Simulation summary

Formula, Symmetry, System, Theory, Remark, Result, measured
monoclinic Cs₂H₄InK, Cm, -, PBEsol, -, directional harmonic mean hole mass ⟨1/m_h*⟩⁻¹ 0.408 m_e, -
rhombohedral AgAs₂Rb₅, R3̄m, -, LMBJ, -, directional harmonic mean hole mass ⟨1/m_h*⟩⁻¹ 1.499 m_e, -
triclinic C₄H₁₂P₁₀S₈, P1̄, at 2 GPa, rVV10, -, directional harmonic mean hole mass ⟨1/m_h*⟩⁻¹ 0.583 m_e, -
LuGaB2O6, R-3, -, PBEsol, -, directional harmonic mean hole mass ⟨1/m_h*⟩⁻¹ 1.780 m_e, -
Rb4Ta3NbO12, Im-3m, -, PBEsol, doubtful, directional harmonic mean hole mass ⟨1/m_h*⟩⁻¹ 1.406 m_e, -
rhombohedral Pb₇Se₃Te₄, R3̄m, -1.6% uniaxial strain along [0001], PBEsol, -, directional harmonic mean hole mass ⟨1/m_h*⟩⁻¹ 0.102 m_e; E_strained − E_unstrained 1.062 meV atom⁻¹; tension-positive uniaxial stress -0.661 GPa, -
monoclinic S₃SeSn₂, C2/m, -1% biaxial strain in the (001) plane, r2SCAN+D3(BJ), -, directional harmonic mean hole mass ⟨1/m_h*⟩⁻¹ 0.602 m_e; E_strained − E_unstrained 1.362 meV atom⁻¹; average in-plane stress (tensile positive) -0.861 GPa, -
rhombohedral O₆Si₃Sn, R3̄, -, AK13, -, directional harmonic mean hole mass ⟨1/m_h*⟩⁻¹ 0.591 m_e, -
rhombohedral Al₄As₄GaP, R3m, +2.25% shear strain between [1-100] and [11-20], r2SCAN, -, directional harmonic mean hole mass ⟨1/m_h*⟩⁻¹ 0.261 m_e; E_strained − E_unstrained 1.804 meV atom⁻¹; shear stress 1.153 GPa, -
orthorhombic C₂H₁₀N₂S₅, P2₁2₁2, -, r2SCAN+D3(BJ), -, directional harmonic mean hole mass ⟨1/m_h*⟩⁻¹ 3.263 m_e, -
TlRbK2Cl4, P2/m, -, AM05, doubtful, directional harmonic mean hole mass ⟨1/m_h*⟩⁻¹ 1.855 m_e, -
K2CeAg2S4, C2/m, -3% uniaxial strain along [001], r2SCAN, doubtful, directional harmonic mean hole mass ⟨1/m_h*⟩⁻¹ 1.098 m_e, -
monoclinic O₉Pb₃SnTi₂, Pm, -, r2SCAN, doubtful, directional harmonic mean hole mass ⟨1/m_h*⟩⁻¹ 0.618 m_e, -
wolframite-type MgO₄W, -, -, HSE06, doubtful: two programs disagree under PBEsol, directional harmonic mean hole mass ⟨1/m_h*⟩⁻¹ 2.353 m_e, -
CClN, I4mm, at 1.5 GPa, vdW-DF3-opt1, -, directional harmonic mean hole mass ⟨1/m_h*⟩⁻¹ 1.274 m_e, -
monoclinic As₂C₂F₁₂N₂Te₄, P2₁/c, -, LDA, doubtful, directional harmonic mean hole mass ⟨1/m_h*⟩⁻¹ 3.891 m_e, -
orthorhombic GeO₈SiZr₂, Pmma, -, N12, -, directional harmonic mean hole mass ⟨1/m_h*⟩⁻¹ 1.987 m_e, -
tetragonal MgO₆Sn₅, P4mm, -, LDA, -, directional harmonic mean hole mass ⟨1/m_h*⟩⁻¹ 1.275 m_e, -
monoclinic Al₂As₅GaIn₃P, Cm, -, LDA, -, directional harmonic mean hole mass ⟨1/m_h*⟩⁻¹ 0.081 m_e, -
8H-SZn, -, -2.4% biaxial strain in the (11-20) plane, LDA, -, directional harmonic mean hole mass ⟨1/m_h*⟩⁻¹ 0.387 m_e, "unstrained SZn (wurtzite, P63mc): hole mass 0.6 m_e"
fcc Ar, Fm-3m, at 4 GPa, HSE06+D3, doubtful, directional harmonic mean hole mass ⟨1/m_h*⟩⁻¹ 1.628 m_e, -
hexagonal AgCN, P6mm, -, MGGAC, -, directional harmonic mean hole mass ⟨1/m_h*⟩⁻¹ 1.326 m_e; median optical transition energy E_med 6.941 eV, -
tetragonal F₄La₂S₂Sr, I4/mmm, -, OFR2, -, directional harmonic mean hole mass ⟨1/m_h*⟩⁻¹ 0.669 m_e, -
monoclinic C₂H₄N₂S₂, P2₁/c, -, r2SCAN, doubtful, directional harmonic mean hole mass ⟨1/m_h*⟩⁻¹ 2.790 m_e, -
CClSb, I4mm, -, rVV10, doubtful, directional harmonic mean hole mass ⟨1/m_h*⟩⁻¹ 1.042 m_e, -
monoclinic Al₂SSe, P2₁/m, -, r2SCAN+D3(BJ), -, directional harmonic mean hole mass ⟨1/m_h*⟩⁻¹ 0.616 m_e; VRH shear modulus G 19.34 GPa; polycrystalline Young's modulus (Hill) 48.35 GPa, -
monoclinic LuMg₃N₃O₃Sc₂, C2/m, -, r2SCAN, -, "directional harmonic mean hole mass ⟨1/m_h*⟩⁻¹ 0.319 m_e; VRH shear modulus G 141.3 GPa; polycrystalline Young's modulus (Hill) 336.5 GPa; VRH Poisson's ratio 0.191; speed of sound (longitudinal, polycrystalline) 8.289 km/s", -
MoS₃SeW, -, "two-dimensional crystal, +1% uniaxial strain in its plane, at right angles to a shortest lattice vector", GFN1-xTB (tight binding), doubtful, directional harmonic mean hole mass ⟨1/m_h*⟩⁻¹ 1.273 m_e, -
rhombohedral Mg₄S₅Zn, R3m, -, vdW-DF2, -, directional harmonic mean hole mass ⟨1/m_h*⟩⁻¹ 0.649 m_e, -
orthorhombic AsGa₈P₇, Fmm2, -, PBEsol, -, directional harmonic mean hole mass ⟨1/m_h*⟩⁻¹ 0.193 m_e, -
cubic Ca₂IrNbO₆, Fm3̄m, -, r2SCAN, doubtful, directional harmonic mean hole mass ⟨1/m_h*⟩⁻¹ 1.472 m_e, -
monoclinic MgPb₂SSnTe₃, Pm, -, PBEsol, doubtful: the gap is so narrow that the bands may be inverted, directional harmonic mean hole mass ⟨1/m_h*⟩⁻¹ 0.096 m_e, -